Formula & Symmetry & System & Method & Result \\
\hline
Hf₂PdCu & P4/mmm & - & rMS-RPBEl & electronic DOS in a window of about ±0.2 eV centered on the Fermi energy 0.866 states/eV per atom; Fermi velocity averaged over the Fermi surface 3.477 10⁵ m/s \\
CdSiN₂ & I4̄m2 & lattice parameters set to CdCN₂ values & rev-vdW-DF2 & electronic DOS in a window of about ±0.2 eV centered on the Fermi energy 0.081 states/eV per atom \\
ZrNiAgAl & P6̄m2 & - & r2SCAN+rVV10 & electronic DOS in a window of about ±0.2 eV centered on the Fermi energy 0.521 states/eV per atom \\
Au2ZnAsS4 & I-42m & - & WC & electronic DOS in a window of about ±0.2 eV centered on the Fermi energy 0.384 states/eV per atom \\
rock salt TiC & - & +1.5% [001] uniaxial strain, lateral dimensions fixed & HSE06 & electronic DOS in a window of about ±0.2 eV centered on the Fermi energy 0.096 states/eV per atom; strain-induced change in total energy 3.620 meV per atom; uniaxial stress (tension positive) 7.638 GPa \\
LaNi3Cu2 & Cmmm & - & LDA (VWN) & electronic DOS in a window of about ±0.2 eV centered on the Fermi energy 0.591 states/eV per atom \\
Pd₄AuSn & C2/m & -0.75% [001] uniaxial strain & r2SCAN+SOC & electronic DOS in a window of about ±0.2 eV centered on the Fermi energy 0.392 states/eV per atom; strain-induced change in total energy 0.287 meV per atom; uniaxial stress (tension positive) -0.809 GPa \\
LaCa₄Mg & P4/mmm & lattice parameters set to SrCa₄Mg values & WC & electronic DOS in a window of about ±0.2 eV centered on the Fermi energy 1.636 states/eV per atom \\